Calculated properties

- m-HfO2 (-101) slab in vacuum (P21/c, 8 cation layers), 1 O replaced by 2 F apiece on each surface per 35 Å² cell: one-shot HSE06 on r2SCAN+rVV10 orbitals and geometries (remark: not checked against measurements; the k-mesh can miss a band edge) ionisation energy (mean of both faces) 9.47 eV, electron affinity (mean of both faces) 3.54 eV, calculated band gap (counting any surface states) 5.93 eV
- unsupported (010) nanosheet comprising 6 cationic layers of orthorhombic Pca21-ZrO2, c-axis polarization, 3 H2O added to each side of the slab, in-plane cell area 27 Å²: HSE06 on r2SCAN+rVV10 geometries (remark: not checked against measurements; some molecules are loosely bound and turn easily; sensitive to the arrangement of H; the k-mesh can miss a band edge) ionisation energy (mean of both faces) 7.21 eV, electron affinity (mean of both faces) 1.60 eV, calculated band gap (counting any surface states) 5.62 eV